When a slab model of the tetragonal HfO₂ (100) surface (P42/nmc, free-standing, 6 cation layers) (indexed on a 3.6 × 3.6 × 5.2 Å cell, bare) is calculated with PBEsol on r²SCAN+rVV10 geometries (remark: not checked against measurements), the energy of the crystal that it was cut from relative to the bulk monoclinic (P21/c) phase is 134.8 meV per cation.
We ran one-shot HSE06 on r²SCAN+rVV10 orbitals and geometries on an isolated slab with 4 metal-atom layers built from bulk ferroelectric Pca21 Hf₀.₅Zr₀.₅O₂ in the (001) orientation (polar axis c, Hf and Zr in alternate planes, in-plane lattice relaxed, with areas as cut, bare, faces named by its polarization as cut) (remark: not checked against measurements) and found that its energy of the crystal that it was cut from relative to the bulk monoclinic (P21/c) phase is 66.7 meV per cation.
We ran PBEsol on r²SCAN+rVV10 geometries on a (111) slab in vacuum with 5 cation layers cleaved from bulk cubic ZrO₂ (space group P-43m) (bare, held to its symmetry) (remark: not checked against measurements) and found that its energy of the crystal that it was cut from relative to the bulk monoclinic (P21/c) phase is 100.1 meV per cation.